formula	space group	system	functional	remark	result
C49 Si2Zr	-	dilute Cr impurity	r2SCAN meta-GGA	it replaces Zr	enthalpy of solution at saturation 1.75 eV; volume difference relative to the pure host -5.9 Å³ per solute atom; magnetic moment m of the solute 3.0 μB
As2Co2Eu	I4/mmm	dilute Sr impurity	r2SCAN meta-GGA	it replaces Eu	enthalpy of solution at saturation 0.11 eV; volume difference relative to the pure host 3.5 Å³ per solute atom
CuAu-I-type MnPt	-	dilute Fe impurity	r2SCAN meta-GGA	it replaces Mn	enthalpy of solution at saturation 0.38 eV; volume difference relative to the pure host -0.5 Å³ per solute atom; magnetic moment m of the solute 3.4 μB
Bi2Ir2O7	Fd-3m	dilute Ge impurity	r2SCAN meta-GGA	it replaces Bi	enthalpy of solution at saturation 0.70 eV; volume difference relative to the pure host -1.5 Å³ per solute atom
Ni2Si	Pnma	dilute Cu solute	r2SCAN meta-GGA	it replaces Si	enthalpy of solution at saturation 0.13 eV; volume difference relative to the pure host 0.3 Å³ per solute atom
γ′-AlCu3	-	dilute Mg impurity	r2SCAN meta-GGA	it replaces Al	enthalpy of solution at saturation 0.27 eV; volume difference relative to the pure host 3.1 Å³ per solute atom
Si11Y8	Imm2	dilute Zn impurity	r2SCAN meta-GGA	it replaces Si	enthalpy of solution at saturation 0.09 eV; volume difference relative to the pure host 4.8 Å³ per solute atom
Bi2F2OSr2Ti2	I4/mmm	dilute Se impurity	r2SCAN meta-GGA	it replaces Bi	enthalpy of solution at saturation 0.69 eV; volume difference relative to the pure host -6.2 Å³ per solute atom
NbP	I41md	dilute Ge solute	r2SCAN meta-GGA	it replaces P	enthalpy of solution at saturation 0.68 eV; volume difference relative to the pure host 3.8 Å³ per solute atom
B2 FeRh	Pm-3m	dilute Zr impurity	r2SCAN meta-GGA	it replaces Fe	enthalpy of solution at saturation 1.18 eV; volume difference relative to the pure host 7.9 Å³ per solute atom; magnetic moment m of the solute -0.1 μB
HfMoN2	Pnma	dilute V impurity	r2SCAN meta-GGA	it replaces Mo	enthalpy of solution at saturation -0.03 eV; volume difference relative to the pure host -2.3 Å³ per solute atom
AsNbSi	P4/nmm	dilute point defect B_Si	r2SCAN meta-GGA	-	enthalpy of solution at saturation 1.08 eV; volume difference relative to the pure host -8.2 Å³ per solute atom